Simulation summary

When the band of the Si-O stretch of OH bonded to Si (mixed with the motion of the slab's own bonds; the higher in wavenumber of 2 such; 2 modes per cell) at the reacting site after the step O-H* + Mo(NtBu)2(NMe2)2 → O-Mo(NtBu)2(NMe2)* + HNMe2 on (101) surface of α-cristobalite SiO2 with 4.9 Q³ silanols/nm² (computational cell 1.6 nm² in area) is calculated with r2SCAN+rVV10 (remark: such values missed their lab check in r2SCAN+rVV10; the product may have lower forms), the ν̃_harm of the band's lowest-wavenumber component is 952 cm⁻¹ and the highest harmonic normal-mode frequency within the band is 963 cm⁻¹. When the band of the O-H stretch of OH bonded to two Hf (2 modes per cell) at the reacting site before the step O-H* + HfCp2Cl2 → O-Hf(C5H5)2Cl* + HCl on hydroxylated (-111) face of monoclinic-phase HfO2 with singly coordinated OH at 2.3 nm⁻² and bridging OH at 2.3 nm⁻² (computational cell 1.3 nm² in area) is calculated with r2SCAN+rVV10 (remark: such values missed their lab check in r2SCAN+rVV10; other bonds also changed, which the equation doesn't show), the ν̃_harm of the band's lowest-wavenumber component is 3754 cm⁻¹ and the highest harmonic normal-mode frequency within the band is 3764 cm⁻¹.